Computed values

We ran rev-vdW-DF2//r2SCAN+rVV10 on the reaction [C2H2N3]* + HfCp(NMe2)3 → NMe2* + [C2H2N3]Hf(C5H5)(NMe2)2 (HfCp(NMe2)3 = (cyclopentadienyl)tris(dimethylamido)hafnium) at a full inhibitor layer of 1,2,4-triazole (bound by triazole + OH* → C2H2N3* + H2O; 3.4 per nm²), less one molecule per cell, on amorphous SiO₂ with 4.1×10¹⁴ OH/cm² (in-plane cell area 1.45 nm²) (remark: not checked against measurements; one patch of a glass that a learned potential made; the slab has a lower form) and found that its ΔE_rxn (separated reactants → separated products) is -0.70 eV.
When the reaction Mo(PhEt)2 → C16H19Mo* + H* (by C-H scission; Mo(PhEt)2 = bis(ethylbenzene)molybdenum) at a full inhibitor layer of acetylacetone (enol) (bound by Hacac → C5H7O2* + ½ H2; 2.7 per nm²) on bare W(110) surface (in-plane cell area 1.48 nm²) is calculated with rev-vdW-DF2//r2SCAN+rVV10 (remark: not checked against measurements), the adsorbed-product state energy with respect to the isolated reactants is 0.91 eV.
We ran rev-vdW-DF2 on SiH₄(ads) → SiH₃(ads) + H(ads) on Mo(110) at a Br precoverage of 6.2 nm⁻² (slab cell with a surface area of 1.12 nm²) (remark: not checked against measurements; an adsorbed state may be short-lived; it may split as it lands) and found that its Δ_rE for separately adsorbed species is -0.78 eV.
When the reaction SiBrCl3* → SiBrCl2* + Cl* on Si-terminated Mo3Si(110) is calculated with RPBE//rev-vdW-DF2 (remark: not checked against measurements; an adsorbed state has a lower form, perhaps behind a barrier), the Δ_rE for separately adsorbed species is -0.97 eV.
We ran rev-vdW-DF2//r2SCAN+rVV10 on the reaction MoO2Cl2 → MoO2Cl* + Cl* on bare tetragonal W2N(001), of the β-Mo2N type (1.46 nm² cell) (remark: not checked against measurements; its electronic state is in doubt; the product is barely a minimum; the slab has a lower form) and found that its adsorbed-product state energy with respect to the isolated reactants is -5.62 eV.
When HCO* → CH* + O* on the Mo/N-terminated β-Mo₂N(001) surface is calculated with RPBE//rev-vdW-DF2 (remark: not checked against measurements), the Δ_rE for separately adsorbed species is -0.96 eV.
When AlCl* → Al* + Cl* on Al₃Sc(111) (Al/Sc termination) is calculated with optB88-vdW//rev-vdW-DF2 (remark: this method puts whole depositions too far uphill), the Δ_rE for separately adsorbed species is -0.09 eV.
When the reaction Ru(Me-amd)2* + O* → Ru(Me-amd)* + CH3NC(CH3)(O)NCH3* on Ru(10-11) (Me-amd: N,N'-dimethylacetamidinate) is calculated with r2SCAN+rVV10//rev-vdW-DF2 (remark: this method puts whole depositions too far uphill), the Δ_rE for separately adsorbed species is 1.21 eV.
We ran r2SCAN+rVV10//rev-vdW-DF2 on O atom transfer from adsorbed CH₃O to the Al-terminated Al₃Ta(110) surface, leaving CH₃* (remark: not checked against measurements) and found that its Δ_rE for separately adsorbed species is -0.79 eV.
When the reaction CF3C(O)2CHC(CF3)O* → hfac* + O* on Ir(111) (hfac: hexafluoroacetylacetonate) is calculated with rev-vdW-DF2 (remark: not checked against measurements), the Δ_rE for separately adsorbed species is -0.19 eV.
When c-[C(CH)CCHCHCH]* → CHCCHCHCHC* on Pt(111) is calculated with r2SCAN+rVV10//rev-vdW-DF2 (remark: not checked against measurements), the Δ_rE for separately adsorbed species is -0.51 eV.
We ran optB88-vdW//r2SCAN+rVV10 on the reaction aniline → NHPh* + H* (by N-H scission) on bare noncrystalline HfO₂ (in-plane cell area 1.19 nm²) (remark: not checked against measurements; one patch of a glass that a learned potential made) and found that its reaction energy from the separated reactants to the adsorbed products, with the surface annealed is -1.86 eV.